Simulation summary

1. Cs2Li4PSb (Pmm2): DFT-HSE06 lattice parameter along the a axis 4.570 angstrom, lattice parameter b 7.236 angstrom, cell length c 6.862 angstrom, ρ_calc 3.265 g/cm3, mean nearest-neighbour distance 2.794 angstrom
2. ZnIr2V (P4/mmm, no. 123), under 4 GPa pressure: DFT-HSE06 theoretical electronic band gap 0.0 eV
3. TiAl4GeO10 (Amm2, no. 38), in the Al4HfTiO10 lattice: DFT-HSE06 theoretical direct gap E_g,dir 5.102 eV
4. Sn2NiSrSi (I4mm, no. 107): DFT-HSE06 min. optical phonon freq. at Γ (imag. as negative) 99.86 cm^-1